We ran PET-MAD-S 1.6 (machine-learned potential) on a Pb_{Bi} center in CsBi₂ intermetallic (space group Fd-3m, no. 227) (substituted fraction x = 1/16) and found that its substitution energy E_sub is 0.10 eV.

We ran DFT-LDA on a Cd_{Sb} center (site 3 of 4) in Ge₂Sb₄SeTe₇ (space group P1, no. 1) (substituted fraction x = 1/8) (remark: doubtful: it includes the strain energy of another functional's geometry) and found that its substitution energy E_sub is -0.18 eV.

When Bi substituting for Cd in CdNiTi2O6 (space group R3) (1 in 4) is calculated with PW91 (remark: doubtful: it includes the strain energy of another functional's geometry), the substitution energy E_sub is 1.08 eV.

We ran PET-OMat-S (machine-learned potential) on an Al_{Cd} center (site 2 of 2) in magnesium cadmium zinc oxide MgCd₂Zn₃O₆ (space group P3m1, no. 156) (substituted fraction x = 1/6) and found that its substitution energy E_sub is -4.58 eV.

When a Si_{As} center in aluminum arsenide AlAs (substituted fraction x = 1/16) is calculated with DFT-LDA (remark: doubtful: it includes the strain energy of another functional's geometry), the substitution energy E_sub is 2.17 eV.

We ran PET-OMat-S (machine-learned potential) on a Sn_{Al} center (site 2 of 2) in indium gallium aluminum nitride InGa₂Al₅N₈ (space group P-42m, no. 111) (substituted fraction x = 1/10) and found that its substitution energy E_sub is 3.95 eV.

When a P_{Ge} center in GeSi₇ (space group R3m, no. 160) (substituted fraction x = 1/4) is calculated with DFT (PBEsol) (remark: doubtful: it includes the strain energy of another functional's geometry), the substitution energy E_sub is 0.07 eV.

We ran PET-MAD-S 1.6+D3(BJ) (machine-learned potential) on a Sb_{Se} center in GeSSe (space group P3m1, no. 156) (substituted fraction x = 1/9) and found that its substitution energy E_sub is 0.41 eV.

We ran WC on an In_{Sr} center in cubic F₂Sr (substituted fraction x = 1/8) (remark: doubtful: it includes the strain energy of another functional's geometry) and found that its substitution energy E_sub is 6.24 eV.

When a Ga_{Si} center in Ge₅Si (space group P3m1, no. 156) (substituted fraction x = 1/4) is calculated with DFT (PBE), the substitution energy E_sub is 0.09 eV.

When a Ga_{Al} center (11-fold site) in scandium tantalum aluminum nitride Sc₃Ta₃Al₂N₂ (space group Amm2, no. 38) (substituted fraction x = 1/6) is calculated with DFT (PBEsol), the substitution energy E_sub is -0.60 eV.

When a Zr_{W} center in tungsten molybdenum silicide W₂MoSi₆ (space group Fmmm, no. 69) (substituted fraction x = 1/6) is calculated with DFT (PBE), the substitution energy E_sub is 0.30 eV.

We ran DFT (PBEsol) on a Sb_{Te} center in cadmium telluride CdTe (substituted fraction x = 1/16) (remark: doubtful: it includes the strain energy of another functional's geometry) and found that its substitution energy E_sub is 1.55 eV.

We ran SevenNet-0 (machine-learned potential) on an As_{O} center in N₂OSi₂ (space group Cmc2₁, no. 36) (substituted fraction x = 1/6) and found that its substitution energy E_sub is 7.19 eV.

When a vanadium-on-Hf substitution in C15 HfW₂ (substituted fraction x = 1/8) is calculated with DFT (PBE), the substitution energy E_sub is 1.66 eV.

When a Sb_{Si} center (site 1 of 2) in MgO₆Si₂Zn (space group R3, no. 146) (substituted fraction x = 1/8) is calculated with DFT-LDA (remark: doubtful), the substitution energy E_sub is 6.58 eV.